Simulation summary

r²SCAN predicts that the (11-20) surface of NbAu2Ag (R3m) (4.4 Å film) has an E_surf of 1.28 J/m^2.
r²SCAN predicts that substitutional Cu on the Rh site (CuRh) (next to 1 P) in Rh₂Ni₂AsP (P4mm) (substituted fraction x = 1/8) has a lattice parameter along the a axis of 3.545 Å, a unit cell dimension c of 5.987 Å, a mean shortest interatomic distance from the doping site of 2.282 Å and a lattice volume change on a per-atom basis of 0.499 %.
r2SCAN+rVV10 predicts that a (100) slab of ScNbSi (P4/nmm) (t_film = 9.6 Å) has an electronic DOS in a window of about ±0.2 eV centered on the Fermi energy of 1.052 states/eV per atom.
HSE06 predicts that a (101̄0) slab of Sc₃Rh₄Cu (R3̄m) (t_film = 3.8 Å) has a calculated band gap of 0.00 eV.
r2SCAN+D3(BJ)-ATM predicts that V₄InAlC₂ (P6̄m2) has a volume of 12.4 Å³ per atom.
HSE06 gives substitutional Co on the Rh site (CoRh) in cubic Laves phase LaRh₂ (substituted fraction x = 1/16) an electronic DOS in a window of about ±0.4 eV centered on the Fermi energy of 0.428 states/eV per atom.
rVV10 predicts that a neutral missing Nb atom (VNb) (next to 6 Se) in NbWS₂Se₂ (P3m1) (48-site supercell) has an electronic DOS in a window of about ±0.4 eV centered on the Fermi energy of 0.333 states/eV per atom.
HSE06 predicts that δ′-NbN (P6₃/mmc) has an electronic DOS in a window of about ±0.4 eV centered on the Fermi energy of 0.143 states/eV per atom.
r²SCAN predicts that the (11-20) surface of PtAuBi2 (R-3m) (8.0 Å film) has an E_vac − EF of 4.38 eV.
HSE06 gives the (100) surface of ZrMoN (P4/nmm) (11.2 Å film) a calculated band gap of 0.00 eV.
HSE06 gives Cd2Hg2ZnS5 (Cm) a calculated band gap of 1.44 eV.
vdW-DF3-opt2 gives a (110) slab of Y₃PdAg₂ (P4/mmm) (t_film = 7.5 Å) an electronic DOS in a window of about ±0.2 eV centered on the Fermi energy of 0.889 states/eV per atom.
SOGGA11 gives NbV2Ga2 (P4/mbm) an electronic DOS in a window of about ±0.4 eV centered on the Fermi energy of 0.622 states/eV per atom.
HSE06 predicts that substitutional Sc on the Zr site (ScZr) (8-fold site) in Zr₅Ge₄ (P6₃/mcm) (substituted fraction x = 1/20) has a ΔE_sub of 0.39 eV.
SCAN+rVV10 gives Rh₂AgSe₄ (I4₁/amd) an electronic DOS in a window of about ±0.4 eV centered on the Fermi energy of 0.487 states/eV per atom.
r²SCAN predicts that a (100) slab of TiNiSi₂ (P4/nmm) (t_film = 10.7 Å) has an E_vac − EF of 4.53 eV.